First-principles data

Within RPBE//rev-vdW-DF2, the surface reaction RuOF_ads → RuO_ads + F_ads on Ru(0001) with 5.9 × 10¹⁴ cm⁻² of preadsorbed N (lateral cell area: 1.02 nm²) (remark: this method puts whole depositions too far uphill) is found to have a Δ_rE for separately adsorbed species of -0.25 eV.
Within r²SCAN+rVV10//rev-vdW-DF2, the CH4* → CH3* + H* step on ruthenium/silicon-terminated CsCl-type RuSi(110) (remark: not checked against measurements) is found to have a Δ_rE for separately adsorbed species of 0.54 eV.
The reaction O-[C3H7Cl2Si]* + Hf(NMe2)4 → O-Hf(NMe2)3* + [C3H7Cl2Si]NMe2* (Hf(NMe2)4 = tetrakis(dimethylamido)hafnium) at a full inhibitor layer of trichloro(propyl)silane (bound by Si(nPr)Cl3 + H* → SiC3H7Cl2* + HCl; 2.5 per nm²) on non-crystalline HfO2 with 6.7 surface OH groups per square nanometer (slab cell with a surface area of 1.19 nm²) was studied in r²SCAN+rVV10 (remark: not checked against measurements; one patch of a glass that a learned potential made; other bonds change too), where its energy of the adsorbed products relative to the separated reactants equals -0.18 eV.
the elementary step Ta(NH2)Cl2* → Ta(NH)Cl2* + H* on the N-terminated (10-11) surface of ε-phase TaN was studied in optB88-vdW//rev-vdW-DF2 (remark: this method puts whole depositions too far uphill), where its Δ_rE for separately adsorbed species equals -1.45 eV.